DFT results

interstitial-type N defect near the boundary of a SiO₂ layer on Si₃N₄, 1.1 Å into the amorphous SiO2 from interface 2, bonded to 1 N + 1 Si at charge +1, bonded to 3 Si at charge -3 by TASK (remark: one site in one model; one charge is only metastable; the same calculation in HSE06 missed its lab check) -> (0/-1) charge transition level above the VBM of amorphous Si₃N₄ -0.14 eV
CH2OH adsorbed on Mo(321) precovered with 3.0 (CH3)3CN per nm², 1.67 nm² cell by rev-vdW-DF2 (remark: this method missed its lab check on clean surfaces; the layer has a lower arrangement that the search missed; the search may have missed a lower arrangement of the layer) -> formation energy taking CH₄(g), H₂O(g) and H₂(g) as reference states 0.37 eV
pristine monoclinic HfO₂(001), N atom (bonded to H and 2 Si; donating an H bond to O) of intact adsorbed SiMe3(NHSiMe3), coverage 0.95 per nm² by HSE06 ΔSCF on r²SCAN+rVV10 geometries (remark: not checked against measurements; the surface is metastable, as it has a lower form; at best metastable, as a reacted form is lower; a bond of the surface opens) -> N 1s BE shift relative to N bonded to H and 2 Si in gaseous SiMe3(NHSiMe3) -0.25 eV
β-phase Si₃N₄ (0001) surface with areal densities of 6.0 NH₂/nm² and 6.0 NH/nm², band of the bend of NH bonded to two Si (mixed with the antisymmetric Si-N stretch of NH bonded to two Si; the higher in wavenumber of 2 such; one mode per cell) at the reacting site after the step N-H* + MoF6 → N-MoF5* + HF, 1.5 nm² cell by GGA-PBEsol (remark: not checked against measurements; other bonds also changed, which the equation doesn't show; the product may have lower forms) -> surface-normal component of the infrared intensity per cell 11 km/mol
solid Ca(dme)(C5H5)2, molecular crystal, space group Fdd2, 2 formula units per primitive cell by rev-vdW-DF2 (remark: this method missed its lab check on differences between like compounds; melting and decomposition are ignored; this method overstates metal-organics' vapor pressures, on average over tenfold; this functional's sublimation energies depend on the pseudopotentials) -> base-10 logarithm of the vapor pressure in Pa at 25 °C -6.3, base-10 logarithm of the vapor pressure in Pa at 150 °C 0.5, base-10 logarithm of the vapor pressure in Pa at 200 °C 2.2, base-10 logarithm of the vapor pressure in Pa at 250 °C 3.5, sublimation temperature at 1 Torr vapor pressure 472 K
In₂O₃ (cubic, Ia-3) with a substitutional Se content of 9.5×10²⁰/cm³ (3.12% of In lattice sites), periodic array of neutral dopants, site beside 6 O, at the undoped r2SCAN lattice, site symmetry 1, no spin-orbit coupling by HSE06 on r²SCAN geometries (remark: not checked against measurements; another form is close in energy, and other methods may prefer it) -> electron–dopant scattering potential (rms matrix element × cell volume) for states 0.62 Å⁻¹ apart and 1.21 eV from the band edge 100 eV Å³
SiMe3Cl adsorbed on α-cristobalite SiO2(101) with 4.9 NH2 per nm², coverage 0.61 per nm², intact by RPBE-D3//r²SCAN+rVV10 (remark: not checked against measurements; the surface is metastable, as it has a lower form) -> E_ads (negative for stable adsorption) -0.50 eV
Ru at the coincidence interface of Rh(111) with TiN(001), one solute atom per 1.00 nm², matched at 16:11 surface cells, rotated by 4.3°, TiN strained by 2.4% and -0.8% by GGA-PBEsol (remark: not checked against measurements; an idealized interface, with no sites tried inside the TiN) -> min E_seg vs. substitutional solute in bulk Rh (E_seg < 0: segregation favored) -0.01 eV